DFT results

Q: What does RPBE on r²SCAN geometries give for vacancy-mediated Co diffusion in cubic RuAl in Pm3̄m (on the Al sublattice, in a pair with one Al vacancy) (remark: the same calculation in r2SCAN missed its lab check; an upper bound; the vacancy wasn't relaxed in its final electronic state)?
A: The diffusion activation energy at constant vacancy concentration is 2.89 eV.